Simulation summary

Compound & Space group & Method & Result \\
\hline
W$_5$Ta$_4$ & P$\bar{3}$m1 & r2SCAN meta-GGA & unscreened free-carrier plasma energy ħω_p 6.84 eV; minimum principal-axis bare plasma energy ħω_p,min 6.15 eV; plasmonic figure of merit −ε′/ε″ at 633 nm 0.02; solar-weighted absorptance of an optically thick sample 37 %; visible light transmission (VLT) through a 10 nm film 21 %; bandwidth of hyperbolic dispersion 0.00 eV \\
Li$_5$SbO$_4$ & P2$_1$/m & r2SCAN meta-GGA & nearest-neighbour Li–O distance 1.87 Å; nearest-neighbour Sb–O distance 1.95 Å \\
WLa$_3$C$_3$ & Cmcm & r2SCAN meta-GGA & ε$_1$ at 633 nm 8.7; dielectric loss factor ε″ at 633 nm wavelength 14 \\
Ti$_5$Li$_7$O$_{12}$ & P1 & r2SCAN+U shifted to the HSE06 gap & theoretical onset energy in excess of the band gap E$_g$ 0.56 eV; direct absorption onset at α = 10 μm⁻¹ 2.21 eV; optical absorption coefficient for vertical transitions at a wavelength of 589 nm 4.4 per μm; maximum theoretical PV efficiency for a 0.5-micrometer-thick absorber (direct absorption only) 17.8 % \\
Pt$_4$ScCa$_2$Ge$_3$ & P$\bar{4}$m2 & r2SCAN meta-GGA & Sc quadrupolar coupling magnitude 8.23 MHz; position of the highest-frequency peak in the scandium NQR spectrum 1.76 MHz \\
ZnPtPdY & R3m & r2SCAN meta-GGA & theoretical energy gap including spin-orbit interaction 0.00 eV \\
Rh$_3$MnNa$_3$O$_8$ & R$\bar{3}$m & r2SCAN+U shifted to the HSE06 gap & theoretical onset energy in excess of the band gap E$_g$ 0.05 eV; direct absorption onset at α = 10 μm⁻¹ 2.94 eV; optical absorption coefficient for vertical transitions at a wavelength of 589 nm 0.00 per μm; maximum theoretical PV efficiency for a 0.5-micrometer-thick absorber (direct absorption only) 11.7 % \\
As$_3$Se$_2$ & R$\bar{3}$m & r2SCAN+rVV10 & elastic stiffness constant C$_{11}$ 116 GPa; elastic stiffness constant C$_{12}$ 45.3 GPa; elastic stiffness constant C$_{13}$ 29.2 GPa; elastic stiffness constant C$_{33}$ 31.1 GPa; elastic stiffness constant C$_{44}$ 9.0 GPa; elastic stiffness constant C$_{14}$ -5.1 GPa \\